Simulation summary

Task: estimate the MACE-MPA-0+D3(BJ) (machine-learned potential) result for Mg₃Cd₂ZnS₆ (P3m1, no. 156).
Answer: polycrystalline shear modulus in the Voigt-Reuss-Hill approximation 17.32 GPa, polycrystalline Young's modulus (Hill) 47.44 GPa, elastic stiffness coefficient c11 84.21 GPa, elastic stiffness coefficient c12 51.22 GPa, elastic stiffness coefficient c13 43.75 GPa and elastic stiffness coefficient c33 98.86 GPa

Q: What does MACE-MPA-0 (machine-learned potential) give for Ir₃Fe₃Pt (Cmcm, no. 63)?
A: The polycrystalline shear modulus in the Voigt-Reuss-Hill approximation is 112.8 GPa, the polycrystalline Young's modulus (Hill) is 289.9 GPa, the VRH Poisson's ratio is 0.285, the polycrystalline longitudinal sound velocity is 4.821 km/s, the aggregate shear-wave velocity V_S is 2.645 km/s and the elastic Debye temperature θ_D is 365.9 K.

Q: What does SevenNet-l3i5 (machine-learned potential) give for MgIr₂Sn₂ (Pmmn, no. 59)?
A: The polycrystalline shear modulus in the Voigt-Reuss-Hill approximation is 31.15 GPa, the polycrystalline Young's modulus (Hill) is 86.12 GPa, the relative energy E_rel (reference: P-3m1 structure) is 0.66 meV atom⁻¹, the VRH Poisson's ratio is 0.382, the polycrystalline longitudinal sound velocity is 3.839 km/s and the aggregate shear-wave velocity V_S is 1.676 km/s.

Task: estimate the MACE-MPA-0 (machine-learned potential) result for MnFe3N4 (Pc).
Answer: polycrystalline shear modulus in the Voigt-Reuss-Hill approximation 14.76 GPa, polycrystalline Young's modulus (Hill) 41.74 GPa, highest phonon frequency at q = 0 for the cell used in the calculation 425.6 cm-1, energy relative to the ordered I-42m structure -5.761 meV atom⁻¹, VRH Poisson's ratio 0.414 and polycrystalline longitudinal sound velocity 4.070 km/s

Task: estimate the GFN1-xTB (tight binding) result for AgCu₂Cl₄ (P-42m, no. 111).
Answer: polycrystalline shear modulus in the Voigt-Reuss-Hill approximation 5.32 GPa, polycrystalline Young's modulus (Hill) 14.66 GPa, elastic stiffness coefficient c11 24.57 GPa, elastic stiffness coefficient c12 17.60 GPa, elastic stiffness coefficient c13 17.71 GPa and elastic stiffness coefficient c33 25.34 GPa

Task: estimate the EAM (force field) result for Ag7Au (C2/m).
Answer: polycrystalline shear modulus in the Voigt-Reuss-Hill approximation 31.46 GPa, polycrystalline Young's modulus (Hill) 85.85 GPa, VRH Poisson's ratio 0.364, polycrystalline longitudinal sound velocity 3.560 km/s, aggregate shear-wave velocity V_S 1.645 km/s and elastic Debye temperature θ_D 214.6 K

Task: estimate the PET-OMat-S (machine-learned potential) result for PtAu₄Cu₃ (Pmmm, no. 47) (using the NiAu₄Cu₃ cell parameters).
Answer: polycrystalline shear modulus in the Voigt-Reuss-Hill approximation 28.20 GPa, polycrystalline Young's modulus (Hill) 80.62 GPa, VRH Poisson's ratio 0.430, polycrystalline longitudinal sound velocity 3.716 km/s, aggregate shear-wave velocity V_S 1.305 km/s and elastic Debye temperature θ_D 180.2 K

When CdSe (F-43m) is measured, the Young's modulus is 53 GPa (film, on GaSb (211)B substrate, nanoindentation). When CdSe (P63mc) is measured, the shear modulus is 15.3 GPa and the Poisson's ratio is 0.37.
Q: What does CHGNet 0.3.0 (machine-learned potential) give for zinc-blende CdSe (F-43m)?
A: The polycrystalline shear modulus in the Voigt-Reuss-Hill approximation is 13.63 GPa, the polycrystalline Young's modulus (Hill) is 37.50 GPa, the elastic stiffness coefficient c11 is 62.50 GPa, the elastic stiffness coefficient c12 is 43.96 GPa, the elastic stiffness coefficient c44 is 17.65 GPa and the VRH Poisson's ratio is 0.375.

Task: estimate the MACE-MPA-0 (machine-learned potential) result for KU₂S₆ (Immm, no. 71).
Answer: polycrystalline shear modulus in the Voigt-Reuss-Hill approximation 22.49 GPa, polycrystalline Young's modulus (Hill) 57.06 GPa, VRH Poisson's ratio 0.268, polycrystalline longitudinal sound velocity 3.585 km/s, aggregate shear-wave velocity V_S 2.017 km/s and elastic Debye temperature θ_D 232.9 K

Task: estimate the PET-OMat-S (machine-learned potential) result for Ga4NAs2Bi (R3m).
Answer: polycrystalline shear modulus in the Voigt-Reuss-Hill approximation 17.23 GPa, polycrystalline Young's modulus (Hill) 46.75 GPa, elastic stiffness coefficient c11 73.08 GPa, elastic stiffness coefficient c12 47.92 GPa, elastic stiffness coefficient c13 36.23 GPa and elastic stiffness coefficient c33 105.3 GPa

Q: What does PET-OMat-S (machine-learned potential) give for Hf₅Pt₃ (P4/mmm, no. 123)?
A: The polycrystalline shear modulus in the Voigt-Reuss-Hill approximation is 43.80 GPa, the polycrystalline Young's modulus (Hill) is 119.9 GPa, the elastic stiffness coefficient c11 is 220.4 GPa, the elastic stiffness coefficient c12 is 117.1 GPa, the elastic stiffness coefficient c13 is 133.1 GPa and the elastic stiffness coefficient c33 is 172.1 GPa.

Task: estimate the r²SCAN result for SiGe (I-4) (on the lattice of SiSn).
Answer: polycrystalline shear modulus in the Voigt-Reuss-Hill approximation 42.47 GPa, polycrystalline Young's modulus (Hill) 77.59 GPa, elastic stiffness coefficient c11 76.09 GPa, elastic stiffness coefficient c12 -5.65 GPa, elastic stiffness coefficient c13 -3.84 GPa and elastic stiffness coefficient c33 72.96 GPa

Q: What does SevenNet-0 (machine-learned potential) give for Ti2Ni4ZnAl (P-3m1)?
A: The polycrystalline shear modulus in the Voigt-Reuss-Hill approximation is 35.60 GPa, the polycrystalline Young's modulus (Hill) is 99.76 GPa, the elastic stiffness coefficient c11 is 230.3 GPa, the elastic stiffness coefficient c12 is 144.3 GPa, the elastic stiffness coefficient c13 is 134.8 GPa and the elastic stiffness coefficient c33 is 227.5 GPa.

Q: What does PET-OMat-S+D3(BJ) (machine-learned potential) give for K2LaSbTe3S (Pm)?
A: The polycrystalline shear modulus in the Voigt-Reuss-Hill approximation is 15.85 GPa, the polycrystalline Young's modulus (Hill) is 39.90 GPa, the VRH Poisson's ratio is 0.258, the polycrystalline longitudinal sound velocity is 3.255 km/s, the aggregate shear-wave velocity V_S is 1.858 km/s and the elastic Debye temperature θ_D is 189.6 K.

Task: estimate the PET-OMat-S (machine-learned potential) result for mercuric sulfide (R3m, no. 160).
Answer: polycrystalline shear modulus in the Voigt-Reuss-Hill approximation 16.25 GPa, polycrystalline Young's modulus (Hill) 43.87 GPa, elastic stiffness coefficient c11 71.95 GPa, elastic stiffness coefficient c12 40.23 GPa, elastic stiffness coefficient c13 32.93 GPa and elastic stiffness coefficient c33 82.81 GPa

Q: What does MACE-MPA-0 (machine-learned potential) give for ZrTiTa2Hf4Ge4 (Pmm2)?
A: The polycrystalline shear modulus in the Voigt-Reuss-Hill approximation is 47.60 GPa, the polycrystalline Young's modulus (Hill) is 128.2 GPa, the VRH Poisson's ratio is 0.347, the polycrystalline longitudinal sound velocity is 4.246 km/s, the aggregate shear-wave velocity V_S is 2.056 km/s and the elastic Debye temperature θ_D is 260.1 K.